First-principles data

Calculations on the reaction Si-H* + Si2H6 → Si-SiH3* + SiH4 on Si(110), with one H on each top Si atom (1.25 nm² cell) with HSE06-D3(BJ)//r²SCAN+rVV10 (remark: not checked against measurements) yield a reaction energy before product desorption, relative to the separated reactants of -0.53 eV, a reaction energy to the fully separated products, referenced to the separated reactants of -0.31 eV and a byproduct desorption energy, E_des of 0.23 eV.
With ωB97M-V//ωB97X-D3(BJ), we obtain for O loss from Nb(O)H⁺ to give NbH⁺ in the gas phase (remark: not checked against measurements; unsure, as CCSD(T) disagrees) an energy change on dissociation at 0 K of 6.87 eV.
With rev-vdW-DF2, we obtain for the reaction CH3N(CH)NH2* → CH3NCH* + NH2* on Ni(111) (remark: this method missed its lab check) a barrier height from the adsorbed reactant to the transition state of 0.33 eV.
Calculations on Ru2Al3 (I4/mmm) (Os2Al3-type structure, in tension along [001], other stresses relaxed) with DFT-r2SCAN yield a strain energy at 15% tensile strain of 136.9 meV/atom, a strain energy at 16.2% tensile strain of 152.7 meV/atom, a strain energy at 17.5% tensile strain of 171.4 meV/atom and a strain energy at 20% tensile strain of 204.8 meV/atom.
With transition-state theory on rev-vdW-DF2//r²SCAN+rVV10, we obtain for the reaction [C2H5O]* + Hf(OtBu)4 → OtBu* + [C2H5O]Hf(OtBu)3 (Hf(OtBu)4 = tetrakis(tert-butoxo)hafnium) at a full inhibitor layer of ethanol (bound by EtOH → C2H5O* + ½ H2; 5.7 per nm²) on clean (0001) facet of Ru (10 Pa gas pressure, 1.57 nm² cell) (remark: not checked against measurements; from a constrained structure, not a true saddle; the final products' energy is unknown; with estimated vibrations) a log10 of the site-normalized net reaction rate in s⁻¹ at 150 °C, with competing channels neglected of -47.6, a log10 of the site-normalized net reaction rate in s⁻¹ at 250 °C, with competing channels neglected of -39.6 and a log10 of the site-normalized net reaction rate in s⁻¹ at 350 °C, with competing channels neglected of -34.0.
With PBE0-D3(BJ)//ωB97X-D3(BJ), we obtain for the polar dissociation of an isolated TaCl₃Br molecule to TaCl₂Br⁺ and Cl⁻ by electron impact (remark: not checked against measurements) a thermochemical threshold E_th(0 K) of 8.33 eV.
With optB88-vdW//rev-vdW-DF2, we obtain for the reaction SiFCH3* → CH3* + SiF* on Co/Si-terminated CoSi(100) (remark: not checked against measurements) a reaction energy with each species adsorbed separately of 0.51 eV.
With r²SCAN-D4//ωB97X-D3(BJ), we obtain for the gas-phase dissociative ionization e⁻ + SiMeCl → SiMe + Cl⁺ + 2 e⁻ (remark: not checked against measurements) a thermochemical threshold E_th(0 K) of 17.54 eV.